Within r2SCAN meta-GGA, orthorhombic Sc-Zr-Ni compound Sc3ZrNi2 [Pmc21] (remark: metallic, and in good metals electrons carry most of the heat) is found to have a B/G of 3.06, a longitudinal sound velocity v_L of 5.04 km/s, a transverse acoustic velocity of 2.40 km/s, a mean sound speed of 2.70 km/s, a Debye characteristic temperature of 303 K and a minimum phonon thermal conductivity of 0.78 W/m-K.

monoclinic C4H4ClN3 [P21/c] was studied in r²SCAN+rVV10, where its single-crystal elastic constant C11 equals 16.5 GPa, its single-crystal elastic constant C12 equals 6.6 GPa, its single-crystal elastic constant C13 equals 8.9 GPa, its single-crystal elastic constant C22 equals 14.4 GPa, its single-crystal elastic constant C23 equals 21.8 GPa and its single-crystal elastic constant C33 equals 40.8 GPa.

Within r2SCAN meta-GGA, trigonal magnesium gallium germanide (MgGa2Ge2) [P-3m1] is found to have an ε_2 at 3 eV excluding the intraband (Drude) term of 26 and an ε_2 at 5 eV excluding the intraband (Drude) term of 7.1.

tetragonal barium gold gallium antimonide (Ba2Au3Ga4Sb) [P-4m2] was studied in r2SCAN meta-GGA, where its real part of the dielectric function at 633 nm equals -2.7 and its absorptive part ε_2 of the complex permittivity for 633 nm light equals 19.

Within r2SCAN meta-GGA, Cu2Cr3TaS8 [Pmma] is found to have a Cu 3d orbital occupancy per atom of 9.6, a centre of gravity of the occupied Cu 3d states with respect to the Fermi energy of -2.17 eV, a Cr 3d orbital occupancy per atom of 4.7, a centre of gravity of the occupied Cr 3d states with respect to the Fermi energy of -2.39 eV, a Ta 5d orbital occupancy per atom of 3.6 and a S 3p orbital occupancy per atom of 4.7.

Within r2SCAN meta-GGA, orthorhombic Sr-Pd-Ag compound Sr3Pd2Ag9 [Immm] is found to have a R at λ = 450 nm of 48 %, a R at λ = 550 nm of 52 %, a R at λ = 633 nm of 63 % and a R at λ = 650 nm of 66 %.

Within r2SCAN meta-GGA, tetragonal magnesium copper phosphide (Mg2Cu6P5) [I4/mmm] is found to have an ε_2 at 3 eV excluding the intraband (Drude) term of 15 and an ε_2 at 5 eV excluding the intraband (Drude) term of 9.5.

Within r²SCAN+U, orthorhombic U(PO4)(OH) [Cmce] is found to have an average Bader volume per U atom of 16.1 Å3, an average Bader volume per H atom of 2.5 Å3, an average Bader volume per P atom of 2.8 Å3 and an average Bader volume per O atom of 15.5 Å3.

Cu5O2(SeO3)2Cl2 [P21/c] was studied in r²SCAN+U, where its O 2p orbital occupancy per atom equals 5.0 and its occupied O 2p band center relative to the valence band maximum equals -3.46 eV.

Within r²SCAN+rVV10, trigonal palladium tin telluride (Pd2SnTe3) [P-3m1] is found to have a minimum Pd–Te interatomic distance of 2.67 Å and a minimum Pd–Sn interatomic distance of 2.79 Å.

Within HSE06 hybrid DFT, monoclinic Sr2Ru2Ge2C [C2/m] is found to have a calculated energy gap of 0.00 eV.

Within r2SCAN meta-GGA, trigonal K2Cr2HAsO10 [P32] is found to have an electron density-of-states effective mass of 6.6 m₀, an effective density of states in the conduction band at 300 K of 4.3e+20 cm^-3, an energy of the next conduction band above the lowest one of 0.00 eV, a hole effective mass of 42 m₀, a m_h* (DOS) of 25 m₀ and an effective density of states for holes at T = 300 K of 3.1e+21 cm^-3.

Within r²SCAN+rVV10, Ca2Sc3Sb4 [P21/c] is found to have an incompressibility of 61 GPa.

Within r2SCAN meta-GGA, tetragonal Hf-Ti-Pd-Au compound HfTiPdAu [P4mm] is found to have a size of the Ti NMR quadrupolar coupling C_Q of 10.4 MHz, a highest zero-field quadrupole resonance frequency of the Ti nuclei of 2.23 MHz, an EFG tensor eigenvalue V_zz for Pd of -8.59 ×10²¹ V/m², an EFG asymmetry parameter η at the Pd site of 0.00, a size of the Pd NMR quadrupolar coupling C_Q of 137 MHz and a highest zero-field quadrupole resonance frequency of the Pd nuclei of 41.1 MHz.

Within r2SCAN meta-GGA, Mg4HfZn5 [P4/mmm] is found to have an average Bader volume per Mg atom of 6.3 Å3, an average Bader volume per Hf atom of 17.1 Å3 and an average Bader volume per Zn atom of 26.1 Å3.

Na3Ag5F8 [R-3m] was studied in r²SCAN shifted to the HSE06 gap, where its refractive index extrapolated to infinite wavelength equals 1.69, its ε_inf equals 2.85, its n at 589 nm equals 1.73, its birefringence Δn at long wavelengths equals 0.009, its birefringence at 589 nm equals 0.010 and its direct absorption edge (α = 1 μm⁻¹) equals 3.45 eV.